First-principles data

scalar-relativistic PBE0 run on isolated neutral Ne–Mg atom pair, lowest state found, E(AB) − E(A) − E(B) (remark: not checked against measurements) finished: interaction energy (0.8 Å apart) = 90.10 eV, interaction energy (0.9 Å apart) = 54.40 eV, interaction energy (1 Å apart) = 32.70 eV, interaction energy (1.1 Å apart) = 19.84 eV, interaction energy (1.2 Å apart) = 12.23 eV, interaction energy (1.3 Å apart) = 7.699 eV
r²SCAN run on O-deficient site (V_O) with 2 H added, close to the a-Al2O3/a-InGaZn4O7 interface, a-Al2O3 side of interface 1, d = 1.9 Å (remark: one site in one model; a lower structure may be missing; the passivant doesn't stay bonded at the defect; its depth differs with its charge; not checked against measurements) finished: binding energy (positive if bound) relative to 2 separate atoms of interstitial H 4.5 Å into the amorphous Al2O3 (Fermi level at the VBM of amorphous InGaZn4O7) = -1.52 eV, binding energy (positive if bound) relative to 2 separate atoms of interstitial H 4.5 Å into the amorphous Al2O3 (Fermi level at mid-gap of amorphous InGaZn4O7) = -1.52 eV, binding energy (positive if bound) relative to 2 separate atoms of interstitial H 4.5 Å into the amorphous Al2O3 (Fermi level at the CBM of amorphous InGaZn4O7) = -1.52 eV
GGA-PBEsol run on Sc-doped wurtzite AlN with Sc on 16.7% of cation sites, zero pressure, one Al40Sc8N48 SQS, single-domain state finished: elastic constant C11 = 330 GPa, elastic constant C12 = 143 GPa, elastic constant C13 = 124 GPa, elastic constant C33 = 260 GPa, elastic constant C44 = 102 GPa
transition-state theory on r²SCAN-D4//PBE0-D3(BJ) run on gas-phase reaction SiH3(NHiPr) → SiH4 + HN=CMe2 (remark: not checked against measurements) finished: log10 of the high-pressure rate constant in s⁻¹ (200 °C) = -18.4, log10 of the high-pressure rate constant in s⁻¹ (300 °C) = -12.9, log10 of the high-pressure rate constant in s⁻¹ (400 °C) = -9.0
r²SCAN+rVV10 run on adsorbate-free Ir (111) facet, Ga atom (bonded to 3 C) of intact adsorbed GaMe3, coverage = 0.98/nm2 (remark: at best metastable, as a reacted form is lower) finished: shortest bond length Ga-C = 1.95 Å, longest bond length Ga-C = 2.00 Å, height above the adsorbate-free surface's top heavy atom = 4.2 Å
rev-vdW-DF2 run on Ru–O bond cleavage in adsorbed RuO on Ru(10-11), leaving Ru* and O* (remark: this method missed its lab check) finished: activation barrier from the adsorbed reactant = 0.22 eV
HSE06 on r²SCAN geometries run on amorphous In-Ga-O with In:Ga = 1:2, In atom (bonded to 5 O at 2.10 to 2.20 Å), defect-free, melt-quenched sample 1 (remark: such values missed their lab check, which had only other elements; a learned potential made the glass) finished: quadrupole coupling C_Q of ¹¹⁵In = 156 MHz
PBE0-D3(BJ)//ωB97X-D3(BJ) run on the gas-phase dissociative electron attachment e⁻ + HfCp(OMe)2 → HfCp(OMe)⁻ + OCH3 (remark: not checked against measurements) finished: thermochemical threshold energy at 0 K = 4.63 eV
a collision-limit estimate on CCSD(T)//PBE0-D3(BJ) run on gas-phase reaction Ag(hfac)(C2H4) → Ag(hfac) + C2H4, hfac: hexafluoroacetylacetonato (remark: not checked against measurements) finished: log10 of an upper bound on the high-pressure rate constant in s⁻¹ (200 °C) = 5.6, log10 of an upper bound on the high-pressure rate constant in s⁻¹ (300 °C) = 7.8, log10 of an upper bound on the high-pressure rate constant in s⁻¹ (400 °C) = 9.3
B2GP-PLYP-D3(BJ)//ωB97X-D3(BJ) run on the gas-phase dissociation SiF2(SMe) → SiF2 + SMe (remark: not checked against measurements) finished: bond dissociation energy at 0 K = 1.65 eV
r²SCAN+rVV10 run on one S atom on unsupported monolayer graphene containing a six-atom ring vacancy with substitutional O at its 6 edge sites (remark: barely checked against measurements) finished: binding energy (at its deepest site, against the free atom, positive if bound) = 1.82 eV
r²SCAN run on Si2N2O (Cmc21), N on O's site next to O on N's site, charge -2, C1 symmetry (remark: the structure may be metastable in r2SCAN) finished: mean distance from O to 2 Si neighbours (for the defect's O) = 1.790 Å, net spin moment = 0 μB